Simulation summary

* Ta₂CoIrGe₂ in Pmc2₁: BLYP (remark: doubtful: it includes the strain energy of another functional's geometry) mixing energy relative to TaCoGe and TaIrGe in the Pnma structure -5.302 meV/atom